DFT results

When potassium tantalate (KTaO3) in Pm-3m (cubic perovskite phase, loaded in tension along [111] under uniaxial-stress conditions) is calculated with r²SCAN (remark: run without spin, though a magnetic state lies lower at the highest stress; past the first instability in r2SCAN), the interatomic distance of the most elongated K-O neighbor pair at 45% strain in tension is 3.672 Å, the interatomic distance of the most elongated K-O neighbor pair at 47.5% strain in tension is 3.724 Å, the interatomic distance of the most elongated K-O neighbor pair at 50% strain in tension is 3.776 Å, the interatomic distance of the most elongated K-O neighbor pair at 52.5% strain in tension is 3.828 Å, the interatomic distance of the most elongated K-O neighbor pair at 55% strain in tension is 3.880 Å and the interatomic distance of the most elongated K-O neighbor pair at 57.5% strain in tension is 3.931 Å.
We ran PBE0-D3(BJ)/SMD//B3LYP-D4 on the aqueous cleavage of the Sn-O bond of Sn(OH)3-OSn(OH)2CH3 (a cluster model of a tin-oxo resist) by HCl (3 further explicit waters, etchant at 1 mol/L, its parts already together, a path on which the metal first binds the new group) (remark: this method missed its lab check; includes the metal's uptake of water; the metal may hold too few waters; forms with a further bridge, which can be much lower, were left out) and found that its ΔG_RC relative to isolated reactants (T = 25 °C) is -58.1 kJ/mol and its free energy of the Sn–Cl bond-forming transition state TS1 relative to the isolated reactants at 25 °C is -23.6 kJ/mol.
When the removal of one surface atom as H2O(g) on initially bare m-ZrO2(-111) after adsorption of 3.0 HCl/nm² (1.33 nm² supercell) is calculated with RPBE//r2SCAN+rVV10 (remark: not checked against measurements; a rebuilt layer, which a real surface needn't reach; an upper bound), the energy cost of removal at the easiest site found, with any ligands abstracted from the surface is 0.73 eV.
We ran PBEsol on HSE06 geometries on Si on C's site next to interstitial F in 4H-SiC in P63mc (4H polytype, charge 0, spin 1/2, on the hexagonal site of C, about Cs symmetry, nucleus: F with 4 Si at 1.90 to 2.07 Å, part of the defect, 1.9 Å from the atom with the most spin) (remark: this charge is never the stable one; in a test radical the isotropic part was over 25% off the all-electron value) and found that its ¹⁹F isotropic hfc constant is 260 MHz and its ¹⁹F dipolar hyperfine coupling T (A∥ = A_iso + 2T) is 129 MHz.
We ran LC-ωPBE-D3(BJ)/SMD//B3LYP-D4 on water-induced rupture of the Ge–Ge bond in the model germanium cluster GeH(GeH3)2-GeH3 with the aid of H3PO4 in aqueous medium (3 additional explicit water molecules, 1 M etchant, direct pathway without adduct formation) (remark: this method missed its lab check; no saddle was found, so a constrained structure stands in for it) and found that its relative Gibbs free energy of TS1 (Ge-O bond making, Ge-Ge bond breaking, 25 °C, separated reactants = 0) is 197.9 kJ/mol.
We ran LAK with a full core hole on r2SCAN geometries on an O atom (neighbours Zn at 1.89 Å (which has 4 O), Zn at 1.92 Å (4 O), Zn at 2.00 Å (4 O), Zn at 2.13 Å (3 O); 3.31 Å from the defect) at an O vacancy (charge 0; the missing O was bonded to 1 Ga and 2 Zn; nearest metals Zn at 1.6 Å, Zn at 1.6 Å, Ga at 1.6 Å, Zn at 3.3 Å and Zn at 3.4 Å) in amorphous Ga-Zn oxide (Ga:Zn = 1:2) (remark: such values missed their lab check; a learned potential made the glass) and found that its O K-edge absorption onset shift relative to the same atom without the defect is 0.32 eV and its O K-edge XAS centroid shift vs. the same atom in the defect-free structure is 0.11 eV.
When the tetragonal P42/nmc phase of Hf0.5Zr0.5O2 with Ga (3.12% of cation sites) and Sc (3.12% of cation sites), charge-balanced by vacancies on 1.56% of the O sublattice (σ = 0, single SQS configuration, Hf15Zr15GaScO63) is calculated with HSE (remark: not checked against measurements; the tetragonal cell is distorted, and is tetragonal only on average), the shortest cell edge in the pseudocubic setting is 5.067 Å, the b_pc (a_pc ≤ b_pc ≤ c_pc) is 5.080 Å and the max(a_pc, b_pc, c_pc) is 5.181 Å.
We ran HSE06 on r2SCAN geometries on an O atom (bonded to 2 Ga and 2 Zn at 1.84 to 2.18 Å) in amorphous phase of In-Ga-Zn-O with 3:2:1 cation stoichiometry (no defects, quench #7) (remark: such values missed their lab check; a learned potential made the glass) and found that its ¹⁷O quadrupolar coupling constant C_Q is 3.28 MHz.
When the In_Hf–Ta_Hf complex in m-hafnium oxide (charge -1, spin 1/2, about C1 symmetry, nucleus: O with 1 Hf at 2.01 Å, 1 Ta at 2.01 Å and 1 In at 2.24 Å, 2.01 Å from the atom with the most spin) is calculated with r2SCAN on HSE06 geometries (remark: the sign means little, as η is near 1), the C_Q(¹⁷O) is 1.24 MHz.
We ran HSE on the Cu_Zn–Sn_Zn complex in zinc oxide (ZnO) (charge +2, spin 1/2, about C1 symmetry, nucleus: Cu with 4 O at 1.89 to 2.30 Å, part of the defect and with the most spin) (remark: transition-metal guests' couplings missed their lab check; much of the isotropic part may be the PAW potential's error; the orbital term is left out, and may be large) and found that its isotropic ⁶³Cu HFCC is -247 MHz.
We ran ωB97M-V//ωB97X-D3(BJ) on the gas-phase dissociation Zr(GeH3)(NMe2)3⁻ → Zr(NMe2)3 + GeH3⁻ (remark: not checked against measurements) and found that its reaction energy for dissociation at 0 K is 1.50 eV.
We ran r2SCAN+rVV10 on single Hf atom on freestanding 1H-MoTe2 monolayer with an Te divacancy formed by removing the top and bottom Te atoms of one column (remark: this method missed its lab check; the saddle is unconfirmed) and found that its transition-state energy relative to the isolated atom, for passage through the sheet is -5.44 eV, its energy relative to bulk Hf at the transition state for passing through is 1.25 eV and its E_TS for penetration vs. adatom on the pristine sheet is -3.29 eV.